{"compound": "Ca2Au2Al", "space_group": "C2/c", "system": "(100) surface, 19.7 Å film", "method": "DFT (PBEsol)", "N(E) within ~0.2 eV of EF [states/eV per atom]": 0.565}
{"compound": "mercury zinc selenide HgZn7Se8", "space_group": "Pm, no. 6", "system": "neutral V_Se defect (site 5 of 8), 32 atoms per supercell", "method": "r2SCAN meta-GGA", "average outward breathing displacement of the defect's nearest neighbours [Å]": -0.228, "maximum atomic displacement in the host lattice [Å]": 1.666}
{"compound": "LaTe2S", "space_group": "Cmcm", "system": "sheet, 2 layers", "method": "HSE06+D3(BJ)", "theoretical bandgap energy [eV]": 0.0}
{"compound": "V5Ru3 intermetallic", "space_group": "Cmmm, no. 65", "method": "TPSS", "remark": "doubtful: it includes the strain energy of another functional's geometry", "E_form [eV per atom]": -0.3}
{"compound": "Pd5Au intermetallic", "space_group": "C2/m, no. 12", "system": "(100) face, 4.5 Å thick layer", "method": "EAM (force field)", "specific surface energy [J/m²]": 1.4}
{"compound": "MgZr2Mo intermetallic", "space_group": "P4/mmm, no. 123", "system": "(110) face, 9.6 Å thick layer", "method": "r2SCAN+SOC", "N(E) within ~0.2 eV of EF [states/eV per atom]": 1.079}
{"compound": "rubidium scandium oxide RbScO2", "system": "(110) thin film, thickness ≈ 10 Å, indices referred to the ordered cell", "method": "SCAN+rVV10", "EA [eV]": 1.3}
{"compound": "Nb6Mo", "space_group": "C2/m", "system": "(100) surface, 10.2 Å film", "method": "PET-OMAD-S (machine-learned potential)", "specific surface energy [J/m²]": 2.4}
{"compound": "Ti2WRu intermetallic", "space_group": "P4/mmm, no. 123", "system": "(110) face, 8.7 Å thick layer", "method": "HSE06 hybrid DFT", "remark": "doubtful: it includes the strain energy of another functional's geometry", "specific surface energy [J/m²]": 3.0}
{"compound": "MnAu2Al intermetallic", "space_group": "P63/mmc, no. 194", "system": "neutral Au_Al defect, 32 atoms per supercell", "method": "r2SCAN meta-GGA", "remark": "doubtful", "net spin magnetisation per cell [μB]": 34.96}
{"compound": "strontium silver silicide SrAgSi", "space_group": "P63/mmc, no. 194", "system": "Ba_Sr defect, 1/8 substitution", "method": "MS-PBEl", "N(E) within ~0.4 eV of EF [states/eV per atom]": 0.625}
{"compound": "strontium tin oxide SrSnO3", "space_group": "Imma, no. 74", "system": "Rh_Sn defect, dopant: Rh, 25%", "method": "HSEsol", "remark": "doubtful", "theoretical maximum bandgap in the neighbourhood of the Fermi energy [eV]": 1.300, "experiment": "undoped SrSnO3 (orthorhombic perovskite, Pnma): band gap 4.27 eV (indirect)"}
{"compound": "V2Nb3C2N3", "space_group": "P3m1, no. 156", "system": "Zr_Nb defect (site 1 of 3), 1/12 substitution", "method": "r2SCAN+SOC", "ΔE_sub [eV]": 0.5}
{"compound": "HgNO3I", "space_group": "Pnma, no. 62", "system": "two-dimensional crystal, layer count 2", "method": "r2SCAN meta-GGA", "EA [eV]": 4.2}
{"compound": "scandium manganese aluminum silicide Sc3MnAl3Si2", "space_group": "P-62m, no. 189", "method": "SevenNet-0 (machine-learned potential)", "remark": "not the ground state", "incompressibility [GPa]": 104}
{"compound": "potassium lithium copper bromide KLiCu2Br4", "space_group": "I222, no. 23", "system": "(001) face, 12.5 Å thick layer", "method": "PBEsol+D3(BJ)", "ionization potential [eV]": 5.4}
{"compound": "strontium calcium chromium oxide SrCaCr2O8", "space_group": "I-4m2, no. 119", "system": "(100) face, 3.7 Å thick layer", "method": "SG4", "theoretical smallest valence-to-conduction band gap at the same k-point [eV]": 3.151}
{"compound": "Au2Ag12In5 intermetallic", "space_group": "C2/m, no. 12", "method": "optPBE-vdW", "N(E) within ~0.4 eV of EF [states/eV per atom]": 0.273}
{"compound": "Ba2SeS3", "space_group": "P1, no. 1", "method": "DFT (PBEsol)", "density [g/cc]": 4.261, "mean distance to the closest neighbouring atom [Å]": 2.505, "unit-cell parameter a [Å]": 4.746, "unit cell dimension b [Å]": 5.148, "unit-cell edge length c [Å]": 8.332, "mean nearest-neighbour distance of S [Å]": 2.170}
{"compound": "barium magnesium hydride BaMgH4", "space_group": "Cmcm, no. 63", "system": "Bi_Mg defect, 1/8 substitution", "method": "r2SCAN meta-GGA", "theoretical maximum bandgap in the neighbourhood of the Fermi energy [eV]": 0.790, "theoretical ε(lowest unoccupied) − ε(highest occupied) [eV]": 0.550}
{"compound": "IrRh2In3 intermetallic", "space_group": "Cmmm, no. 65", "system": "(010) face, 6.6 Å thick layer", "method": "r2SCAN+SOC", "vacuum work function [eV]": 4.6}
{"compound": "TiPdZn2 intermetallic", "space_group": "F-43m, no. 216", "system": "(110) face, 10.8 Å thick layer", "method": "DFT (PBEsol)", "vacuum work function [eV]": 4.4}
{"compound": "Al3PAs2 (010) surface", "space_group": "Imm2, no. 44", "system": "11.9 Å thick layer", "method": "PBE0@PBE", "ionization potential [eV]": 6.2}
{"compound": "Ti3MoGa2 intermetallic", "space_group": "Cmmm, no. 65", "system": "(100) face, 4.3 Å thick layer", "method": "r2SCAN meta-GGA", "vacuum work function [eV]": 3.9}
{"compound": "CaRuRhAs2", "space_group": "I-4m2", "system": "(100) surface, 8.2 Å film", "method": "r2SCAN meta-GGA", "specific surface energy [J/m²]": 1.3}
{"compound": "Sr7Ca3 intermetallic", "space_group": "P-1, no. 2", "method": "r2SCAN+D3(BJ)", "theoretical bandgap energy [eV]": 0.0}
{"compound": "lanthanum indium antimonide La10In3Sb3", "space_group": "P-62m, no. 189", "system": "neutral In_i defect, 32 atoms per supercell", "method": "HISS", "N(E) within ~0.4 eV of EF [states/eV per atom]": 0.730}
{"compound": "hafnium tantalum molybdenum silicide Hf2TaMoSi2", "space_group": "Pmc21, no. 26", "method": "r2SCAN+D3(BJ)-ATM+SOC", "N(E) within ~0.4 eV of EF [states/eV per atom]": 0.268}
{"compound": "SnGe4C (100) surface", "space_group": "I-4m2, no. 119", "system": "7.6 Å thick hydrogen-passivated film", "method": "DFT (PBEsol)", "N(E) within ~0.2 eV of EF [states/eV per atom]": 0.068, "E_surf with the bulk solid and H2 molecules as reference states [J/m²]": -0.211}
{"compound": "lanthanum hafnium niobium nitride LaHfNbN3", "space_group": "P21/m, no. 11", "system": "(100) face, 16.7 Å thick layer", "method": "r2SCAN meta-GGA", "N(E) within ~0.2 eV of EF [states/eV per atom]": 0.366}
{"compound": "Ti3Mo13 intermetallic", "space_group": "Amm2, no. 38", "system": "Nb_Mo defect (site 6 of 7), 1/26 substitution", "method": "optB88-vdW", "N(E) within ~0.4 eV of EF [states/eV per atom]": 0.641}
{"compound": "Au2Cu3 intermetallic", "system": "(001) thin film, thickness ≈ 15 Å", "method": "HSEsol+SOC", "vacuum work function [eV]": 4.9}